crystal, symmetry, case, theory, remark, result, experiment
Hf3S2Se2Te2, C2, "sheet, 2 layers", HSE06+D3, -, calculated smallest direct gap 1.636 eV, -
Rb2NiH4, "I4/mmm, no. 139", "(100) face, 5.9 Å thick", PET-OMat-S (machine-learned potential), -, surface energy 0.18 J/m2, -
michenerite (PdBiTe), -, -, optB88-vdW, -, calculated band gap 0.00 eV, "band gap = 0 eV (cobaltite type, a metal, no gap)"
CoPt6Ni5, "Cmmm, no. 65", -, EAM (force field), -, shear modulus (Hill average) 58.04 GPa; Young's modulus (Hill average) 159.9 GPa; Poisson's ratio (Hill average) 0.377; longitudinal speed of sound in a polycrystal 4.205 km/s; transverse speed of sound in a polycrystal 1.867 km/s; elastic Debye temperature 269.2 K, -
CoNiSn4, "R-3m, no. 166", "(11-20) face, 8.7 Å thick", DFT (PBEsol), doubtful, density of states within about 0.2 eV of the Fermi level 0.736 states/eV per atom, -
SrMnNiGe2, I-4m2, "(100) surface, 8.3 Å film", hybrid DFT (HSE06), doubtful: it includes the strain energy of another functional's geometry, surface energy 1.09 J/m2, -
Ta2MoFe, Fm-3m, "(110) surface, 8.8 Å film", DFT (r2SCAN), -, work function 4.65 eV, -
Sr2RhGa, "R3m, no. 160", "(11-20) face, 4.3 Å thick", DFT (PBEsol), -, work function 2.55 eV, -